Simulation summary

According to HSE12, Ti₅TaIr₂ (No. 115) has an average DOS within approximately ±0.4 eV of the Fermi level of 0.572 states/eV per atom.

According to rev-vdW-DF2, a neutral Ca vacancy (next to 1 Al, 6 Ca and 7 Mg) in Ca6Mg5Al (C2/m) (24-atom cell, from the pure elements) (remark: doubtful: it includes the strain energy of another functional's geometry) has a formation enthalpy of 1.23 eV.

At the MACE-MPA-0 (machine-learned potential) level, silicon replacing gallium (Si_Ga) in Zr₆AuGa (No. 200) (1 in 4) shows an energy of substitution of -0.27 eV.

According to PBEsol+DMFT, the (100) surface of SrNi2Si2N (I4/mmm) (7.6 Å film) has a computed bandgap energy of 0.00 eV.

According to HSE06, a neutral O vacancy in Ra2IrNiO6 (Fm-3m) (30-atom cell) has a computed largest gap near EF of 0.504 eV, a computed energy separation between the highest filled and lowest empty states of 0.222 eV, a cell spin magnetic moment of 13 μ_B and a maximum local spin moment of 1.793 μ_B.

According to r2SCAN, zinc replacing indium (Zn_In) in InGaSn₂ (No. 123) (1 in 8) (remark: doubtful: the cells may differ in a second way, such as a distortion that only some of them made, so their differences needn't come from the stated change) has an energy of substitution of 1.05 eV.

According to r2SCAN, tetragonal perovskite strontium hafnate has a density of 7.678 g/cm^3, a ⟨dNN⟩ of 2.179 angstrom, a lattice parameter along the a axis of 5.733 angstrom, a lattice constant c of 8.267 angstrom and an average distance between Hf and its 6 nearest neighbours of 2.068 angstrom. Experiment gives SrHfO3 (orthorhombic perovskite, Pnma) a density of 7.6 g/cm³.

According to PBEsol, zirconium replacing molybdenum (Zr_Mo) (site 1 of 3) in WMo₅N₆ (No. 155) (1 in 20) has an average DOS within approximately ±0.4 eV of the Fermi level of 0.525 states/eV per atom.

At the r2SCAN level, disilicon carbide (No. 10) shows a shortest interatomic contact of 1.645 angstrom.

According to PET-OMAD-S (machine-learned potential), IrZnGa (No. 189) has a G_VRH of 42.15 GPa, an aggregate Young's modulus Y (VRH) of 116.6 GPa, a C11 of 239.3 GPa, a C12 of 172.5 GPa, a C13 of 129.1 GPa and a C33 of 188.7 GPa.

According to PBEsol+DMFT, zinc replacing manganese (Zn_Mn) in CrMnAs (No. 129) (1 in 8) has a largest screened d-shell local moment in the paramagnetic phase of 2.791 μ_B and a largest unscreened (instantaneous) d-shell local moment of 3.155 μ_B.

According to PBEsol, Pd substituting for Ni (next to 6 Pt and 3 Y) in YPtNi (P31m) (1 in 9) has an average DOS within approximately ±0.4 eV of the Fermi level of 0.680 states/eV per atom.

At the HISS level, a (1 0 0) slab of K₂CdCl₄ (No. 12) (5.7 Å film) shows an ionization potential (IP) of 7.29 eV.

At the PBEsol level, NpRh₃ (No. 166) shows a net magnetization of 0.35 Bohr magnetons per atom.

According to SCAN, Sc₂BiTe (No. 166) has an average DOS within approximately ±0.4 eV of the Fermi level of 0.572 states/eV per atom.

According to HSE06, germanium replacing indium (Ge_In) (site 1 of 2) in Sc₂In₃AlN₆ (No. 10) (1 in 6) (remark: doubtful: it includes the strain energy of another functional's geometry) has an energy of substitution of 1.10 eV.

At the HSE06 level, a (1 1 0) slab of RhAg₈ (No. 139) (12.0 Å film) shows a computed bandgap energy of 0.00 eV.

At the r2SCAN level, Ir4Cu3Pd (C222) shows an average DOS within approximately ±0.4 eV of the Fermi level of 0.864 states/eV per atom, a G_VRH of 101.7 GPa, an aggregate Young's modulus Y (VRH) of 270.8 GPa, a mixing energy relative to IrCu and IrPd in the I41/amd structure of -12.07 meV atom⁻¹, a Poisson's ratio from the Hill-averaged bulk and shear moduli of 0.331 and a longitudinal wave speed cL in a polycrystal of 4.936 km s⁻¹.

According to PBEsol, bromine replacing sulfur (Br_S) (site 2 of 2) in Y₆As₂PS₃ (No. 2) (1 in 9) has an average DOS within approximately ±0.4 eV of the Fermi level of 0.328 states/eV per atom.

According to r2SCAN+SOC, a (1 1 0) slab of TiNbCN (No. 109) (9.2 Å film) has an average DOS within approximately ±0.2 eV of the Fermi level of 0.289 states/eV per atom.

At the PBEsol level, a (1 0 0) slab of yttrium indium oxide (No. 62) (11.6 Å film) shows an ionization potential (IP) of 5.89 eV.

According to r2SCAN+rVV10, a (1 0 0) slab of Cs₂AuMnBr₆ (No. 139) (15.4 Å film) has a maximum local spin moment of 3.976 μ_B.

At the r2SCAN level, Co₂Pt₃Ni (No. 164) shows an average DOS within approximately ±0.4 eV of the Fermi level of 0.905 states/eV per atom, an electron spin polarization in an energy window around EF of -58.23 % and a maximum local spin moment of 2.129 μ_B.

At the SCAN+rVV10 level, ZrTaNbMoS₈ (No. 25) (remark: doubtful: a missing or small moment may come from starting with too little spin, or none) shows a net magnetization of 0.00 Bohr magnetons per atom.